Computed values

With DFT (PBEsol), we obtain for Au₃VSSe₃ (space group R3m) (remark: doubtful) a static relative permittivity of 11.1. Calculations on FeC₄N₆ (space group P4₂/mnm) with DFT (PBEsol) (remark: doubtful) yield a static relative permittivity of 5.4.